Simulation summary

Crystal  Symmetry  Case  Theory  Remark  Formation energy from the elements [eV atom⁻¹]  measured
LaY2AlO6  R3  -  DFT (PBEsol)  -  -3.35  -
TaSnSe4  P2/m  -  DFT (PBE)  doubtful: it includes the strain energy of another functional's geometry  -0.53  -
Pd2BiSn  P-6m2  -  DFT (PBE)  -  -0.38  -
ZrCl$_4$  P2/c  -  vdW-DF-cx  doubtful: it includes the strain energy of another functional's geometry  -1.97  formation enthalpy -980.5 kJ/mol (single crystal, 298 K)
GeCAs$_2$O  Cc  -  MACE-MPA-0 (machine-learned potential)  -  -0.03  -
Fe$_3$Mn$_3$Ge$_2$  P$\bar{6}$m2  -  DFT-LDA  doubtful: it includes the strain energy of another functional's geometry  -0.05  -
NbS$_2$  -  atomically thin sheet  PBE+D3(BJ)  -  -1.04  -
ordered PdGe$_{0.5}$Si$_{0.5}$  Pmn2$_1$  -  PW91  -  -0.45  -
CuCo  P4/mmm  (3+3) SL  DFT (PBEsol)  doubtful: it includes the strain energy of another functional's geometry  0.10  -
HfGeZr$_2$O$_8$  P1  (1+1) SL  DFT (PBE)  -  -2.96  -
Mg$_2$SrN$_2$  P$\bar{3}$m1  -  PET-OMat-S (machine-learned potential)  -  -0.74  -
AlCrMoC  P6$_3$mc  -  DFT (PBE)  doubtful: it includes the strain energy of another functional's geometry  -0.14  -
Cs2WBr3Cl3  R-3m  2 + 2 superlattice  DFT (PBE)  -  -1.34  -
ordered Ti$_2$PI$_{0.5}$Br$_{0.5}$  P$\bar{6}$m2  (2+2) SL  PET-OMat-S (machine-learned potential)  -  -0.78  -
GaPd$_2$LaSb  P4/nmm  (1+1) SL  optB88-vdW  -  -0.84  -
SrS$_2$  I4/mmm  -  optB88-vdW  doubtful: it includes the strain energy of another functional's geometry  -1.55  -
SnAlZnNa$_6$  C2/m  (2+2) SL  DFT (PBEsol)  doubtful: it includes the strain energy of another functional's geometry  -0.01  -
ordered MgTe$_{0.5}$Se$_{0.5}$  P4/mmm  (1+1) SL  SevenNet-l3i5 (machine-learned potential)  -  -0.96  -
ordered CsCaBr$_{1.5}$Cl$_{1.5}$  P$\bar{3}$m1  (2+2) SL  BLYP  doubtful: it includes the strain energy of another functional's geometry  -2.40  -
ordered Sr$_{0.5}$Ca$_{0.5}$H$_2$  P4/mmm  (1+1) SL  PET-OMat-S+D3(BJ) (machine-learned potential)  -  -0.60  -
CrWN$_2$  P6$_3$/mmc  -  DFT (PBE)  doubtful: it includes the strain energy of another functional's geometry  -0.37  -
Mg3Zn3S2Se4  Pmn21  2 + 2 superlattice  r2SCAN meta-GGA  -  -1.19  -
ordered MnAs$_{0.5}$P$_{0.5}$  P2$_1$/c  (2+2) SL  PET-OMat-S (machine-learned potential)  -  -0.48  -
PdNiCo$_6$  Pmm2  (1+1) SL  r2SCAN+rVV10  doubtful: it includes the strain energy of another functional's geometry  0.04  -